{"formula": "hexagonal Zr", "sg": "P6₃/mmc, #194", "case": "Coᵢ diffusion", "xc": "r2SCAN meta-GGA", "magnetic moment of Co at the transition state [μ_B]": 0.0, "relaxation volume at the saddle point [Å3]": 12.9, "shortest Co-Zr interatomic distance at the saddle point [Å]": 2.26}
{"formula": "cubic TiRu", "sg": "Pm3̄m, #221", "case": "vacancy-mediated Co diffusion, occupying the Ru lattice site, associated with a missing Ru atom", "xc": "optB86b-vdW on r2SCAN geometries", "magnetic moment of Co at the transition state [μ_B]": 0.0}
{"formula": "cubic ScAl₃", "sg": "Pm3̄m, #221", "case": "Co on Sc's site at the coherent twin boundary on (111)", "xc": "r2SCAN meta-GGA", "local magnetic moment on Co in the site adjacent to the fault plane [μ_B]": 1.22, "m_Co away from the fault (bulk-like site) [μ_B]": 0.45}
{"formula": "cubic Rh", "sg": "Fm3̄m, #225", "case": "Co on Rh's site at the intrinsic stacking fault on (111)", "xc": "r2SCAN meta-GGA", "remark": "this method probably overstates the magnetism", "local magnetic moment on Co in the site adjacent to the fault plane [μ_B]": 2.22, "m_Co away from the fault (bulk-like site) [μ_B]": 2.14}
{"formula": "cubic Mo", "sg": "Im3̄m, #229", "case": "solute Co on the (110) surface, substitutional Co on a step-edge Mo site of unreconstructed vicinal (5 4 1̄), 11.5 Å wide terraces, one Co every 8.1 Å along the [11̄1] step direction", "xc": "DFT (PBEsol)", "μ(Co) [μ_B]": 0.3}